When vacancy-compensated Li-substituted B1-ZnO (dopant cation fraction 4.17%, 2.08% of O sites empty) (stress-free, one quasi-random Zn46Li2O47 cell) is calculated with DFT (LDA) (remark: the same calculation in r2SCAN+rVV10 missed its lab check), the relative energy with respect to the wurtzite phase is 177.0 meV per formula unit.